Calculated properties

[r2SCAN] YSc4AlN6 in C2/m: harmonic mean of the directional hole effective masses = 0.394 mₑ, enthalpy of mixing ΔH_mix from the C2/m end members YSc5N6 and YAl5N6 = 63.87 meV atom⁻¹
[vdW-DF-cx] monoclinic Hf3S5Se in Cm: harmonic mean of the directional hole effective masses = 0.566 mₑ
[RPBE] AlB2P3 in I-4m2: harmonic mean of the directional hole effective masses = 0.325 mₑ
[rVV10] WMoO6 in Pmn21, sheet, 2 layers: harmonic mean of the directional hole effective masses = 1.222 mₑ
[PBE] orthorhombic In2Ga2P3As in Amm2: harmonic mean of the directional hole effective masses = 0.092 mₑ
[LDA] WMoSe4 in Pmma, sheet, 1 layer: harmonic mean of the directional hole effective masses = 0.584 mₑ
[BLYP] rhombohedral YGaO3 in R-3c: harmonic mean of the directional hole effective masses = 1.133 mₑ, frequency of the highest optical mode at Γ in the computed cell = 634.6 cm⁻¹
[PW91] high-temperature tetragonal niobium oxyphosphate (remark: doubtful): harmonic mean of the directional hole effective masses = 2.012 mₑ
[PBE] MgIn6HfO12 in C2 (remark: doubtful): harmonic mean of the directional hole effective masses = 7.180 mₑ
[RPBE] NaAg3I4 in P-43m: harmonic mean of the directional hole effective masses = 0.730 mₑ, GH = 3.66 GPa, E_Hill = 10.23 GPa, frequency of the highest optical mode at Γ in the computed cell = 144.7 cm⁻¹, enthalpy of mixing ΔH_mix from the F-43m end members AgI and NaI = 1.988 meV atom⁻¹
[rev-vdW-DF2] monoclinic Sn4SSe2Te in Pm: harmonic mean of the directional hole effective masses = 0.259 mₑ
[PBE] NaLiAg2Cl4 in Pmm2: harmonic mean of the directional hole effective masses = 1.302 mₑ, enthalpy of mixing ΔH_mix from the Pmmn end members NaAgCl2 and LiAgCl2 = 8.992 meV atom⁻¹